Calculated properties

Calculations on rock-salt ZrN [Fm-3m] with AM05 yield a density of states within about 0.2 eV of the Fermi level of 0.320 states/eV per atom and a mean Fermi velocity of 10.51 10⁵ m/s.
Calculations on In3Sn [Cmmm] (-1.5% biaxial strain in the (010) plane) with DFT-PBE yield a density of states within about 0.2 eV of the Fermi level of 0.452 states/eV per atom, a mean Fermi velocity of 9.740 10⁵ m/s and a mean in-plane stress, positive in tension of -0.991 GPa.